When Ga<sub>2</sub>Al<sub>3</sub>NP<sub>4</sub> (R3m, no. 160) is calculated with B1WC, the computed band gap is 1.17 eV.

When CdAuF<sub>5</sub> (P-1, no. 2) (-2.25% biaxial strain in the (001) plane, other dimensions held) is calculated with DFT-r2SCAN (remark: doubtful), the electron effective mass is 5.41 m_e.